DFT results

HISS gives interstitial K in alpha-quartz SiO2 (spin magnetic moments of 1 and 0 μB in charge states 0 and -1, respectively, metastable in charge state 0) (remark: one charge is never the lowest (negative U); such values missed their lab check) a relaxation energy (charge 0, from the geometry of charge -1) of 2.76 eV, a Huang Rhys factor (charge 0, from the geometry of charge -1) of 110, an effective phonon energy (charge 0, along the 0/-1 configuration coordinate) of 23 meV, a relaxation energy (charge -1, from the geometry of charge 0) of 2.06 eV, a Huang Rhys factor (charge -1, from the geometry of charge 0) of 64 and an effective phonon energy (charge -1, along the 0/-1 configuration coordinate) of 28 meV.
r²SCAN predicts that an Au substitutional on Ga in InGaZnO4 (P2/m) (cation-ordered structure, total magnetic moment 1 μB for q = +1 and 0 μB for q = 0) (remark: from an extrapolated curve; such values missed their lab check) has a relaxation energy (charge +1, from the geometry of charge 0) of 0.48 eV and a Huang Rhys factor (charge +1, from the geometry of charge 0) of 12.